Calculated properties

MnGeN2 [P3m1] (-2% biaxial strain parallel to (0001)) was studied in LDA (remark: not the ground state), where its net moment equals 0.48 μB per atom.
ScAlB2N4 [P3m1] was studied in HSEsol, where its theoretical smallest direct gap equals 3.056 eV.
InAl5P6 [Cm] (uniaxial strain ε = -2% along [010]) was studied in PBE (remark: doubtful), where its mean electron mass equals 0.35 electron masses.
Within PBEsol, LuS [F-43m] is found to have a density of states within about 0.2 eV of the Fermi level of 0.477 states/eV per atom, a mean Fermi velocity of 6.084 10⁵ m/s and an energy relative to the rocksalt structure of 457.9 meV/atom.
Pb3SnS2Se2 [Pmmm] (-3% [100] uniaxial strain, lateral dimensions fixed) was studied in revPBE, where its theoretical band gap equals 0.00 eV.
Zr4GeAlC2 [P-6m2] was studied in PBE, where its energy of formation equals -0.79 eV per atom.
Within r²SCAN, Ta4ZrCN4 [R3m] (under 7.5 GPa) is found to have a density of states within about 0.2 eV of the Fermi level of 0.376 states/eV per atom.
GeSSe [P3m1] was studied in PET-MAD-S 1.6+D3(BJ) (machine-learned potential), where its bulk modulus equals 39 GPa.
Ge7Si3 [R3m] (+1.5% uniaxial strain along [0001]) was studied in Tersoff (force field), where its energy relative to the unstrained cell equals 2.459 meV/atom and its uniaxial stress, positive in tension equals 2.371 GPa.
Within PBE, TaMoTe4 [P-6m2] (+1.2% biaxial strain parallel to (0001)) is found to have a theoretical band gap of 0.00 eV.
Within EAM (force field), W3Ag [P2/m] (-2% uniaxial strain along [010]) is found to have a volume of 16.6 Å³ per atom.
Within AM05, α-quartz SiO2 (uniaxial strain ε = +3% along [1-100]) is found to have a theoretical band gap of 5.70 eV. Measurements on unstrained SiO2 (quartz, P3121) find a band gap of 9.3 eV (single crystal, 298 K, indirect).
Within r²SCAN, TiRuO3 [R3c] (under 10 GPa) is found to have a lattice constant a of 4.785 Å, a lattice constant c of 14.94 Å, a density of 6.622 g/cm³, a mean distance to the nearest neighbour of 1.945 Å, a shortest distance from Ti to its first shell of neighbours of 1.926 Å and a longest distance from Ti to its first shell of neighbours of 2.080 Å.
NiAs-type MoN was studied in AM05, where its density of states within about 0.2 eV of the Fermi level equals 0.452 states/eV per atom and its mean Fermi velocity equals 7.127 10⁵ m/s.
Within PBE, a sheet of TaPtS4 is found to have a lattice constant a of 3.535 Å, a lattice constant b of 6.051 Å, a mean distance to the nearest neighbour of 2.438 Å, a height between the outermost atoms of 2.827 Å, a shortest distance from S to its first shell of neighbours of 2.433 Å and a longest distance from S to its first shell of neighbours of 2.492 Å.
KAlF4 [I-4m2] (constrained to the KGaF4 lattice) was studied in SCAN, where its mean electron mass equals 0.58 electron masses.